| Formula | System | Theory | Remark | Gibbs energy ΔG of the post-reactive complex relative to the reactants at infinite separation (25 °C) [kJ/mol] |
|---|---|---|---|---|
| the aqueous cleavage of the Si-O bond of Si-OH at a corner of the cage Si4O6, whose other corners bear H (a cluster model of SiO2) by HF2⁻ | 3 further explicit waters, etchant at 1 mol/L, associative path | LC-ωPBE-D3(BJ)/SMD//B3LYP-D4 | this method missed its lab check | -0.8 |
| cleavage of the Mo–O bond by H3PO4 in water for the MoO2(OH)-OMoO2OH cluster model of MoO3 | without additional explicit water molecules, etchant 1 mol L⁻¹, route in which the metal binds the incoming group first | LC-ωPBE-D3(BJ)/SMD//B3LYP-D4 | this method missed its lab check; includes the metal's uptake of water; the metal may hold too few waters; forms with a further bridge, which can be much lower, were left out | 7.4 |
| aqueous-phase silicon–nitrogen bond scission by H2F3⁻ in silicon oxynitride modeled as the Si(OSiH3)3-NHSiH3 cluster | 3 extra explicit H2O, [etchant] = 1 M, associative pathway | ωB97M-V/C-PCM//B3LYP-D4 | this method missed its lab check | -7.6 |
| the aqueous cleavage of the Si-O bond of Si(OH)3-OB(OH)3⁻ (a cluster model of borosilicate glass) by H2F3⁻ | 3 further explicit waters, etchant at 1 mol/L, associative path | ωB97M-V/SMD//B3LYP-D4 | this method missed its lab check; continuum solvation is poor at so high a charge | -12.6 |
| water-mediated, AcOH-assisted scission of the Si–N bond in Si(NH2)3–N(SiH3)2 (silicon nitride cluster model) in aqueous solution | 3 extra explicit H2O, [etchant] = 1 M, associative pathway | ωB97M-V/SMD//B3LYP-D4 | this method missed its lab check | -83.3 |
| the aqueous cleavage of the Si-O bond of SiF3-OAl(OH)2(H2O) (a cluster model of a silicate of Al) by acid hydrolysis with H3O⁺ | 3 further explicit waters, etchant at 1 mol/L, associative path | ωB97M-V/SMD//B3LYP-D4 | this method missed its lab check; includes the metal's uptake of water; the metal may hold too few waters; forms with a further bridge, which can be much lower, were left out | -1.1 |
| cleavage of the Si–N bond of the silicon nitride cluster model SiF3-N(SiH3)2 by H3PO4 in aqueous solution | no further explicit solvent waters, etchant at 1 M, associative pathway | DLPNO-CCSD(T)/CBS//B3LYP-D4 plus ωB97M-V/SMD solvation | this method missed its lab check | 4.1 |
| aqueous cleavage of the Si-O bond of Si(OH)2-O in the ring Si(OH)2O(SiH2O)3 (a cluster model of SiO2) by HF with HCl | 3 more waters included explicitly, 1 mol dm⁻³ etchant with its components already associated, proceeds associatively | ωB97M-V/SMD//B3LYP-D4 | this method missed its lab check | 7.1 |
| Si-Si bond rupture of Si(OH)2-Si under attack by water (with help from NH3) in aqueous solution, on an edge of a ten-atom cage of silicon with H caps, as on a (100) face (cluster model) | 3 extra explicit H2O, [etchant] = 1 M, associative pathway | LC-ωPBE-D3(BJ)/SMD//B3LYP-D4 | this method missed its lab check | -61.5 |
| breaking of the Ge-O bond in a cluster model of SiGe oxide, Ge(OH)3-OSiH3, on reaction with H3PO4 in the aqueous phase | 4 extra explicit H2O, [etchant] = 1 M, associative pathway | LC-ωPBE-D3(BJ)/SMD//B3LYP-D4 | this method missed its lab check | 19.4 |
| Ge–Ge bond scission by OH⁻ in water for the germanium model cluster Ge(GeH3)(OH)F–GeH3 | 3 extra explicit H2O, [etchant] = 1 M, associative pathway | PBE0-D3(BJ)/SMD//B3LYP-D4 | this method missed its lab check | -6.7 |
| cleavage of the Si–O bond by H3PO4 in water for the Si(OH)3-OSi(OSiH3)3 cluster model of SiO2 | 3 extra explicit H2O, [etchant] = 1 M, associative pathway | LC-ωPBE-D3(BJ)/SMD//B3LYP-D4 | this method missed its lab check | 32.9 |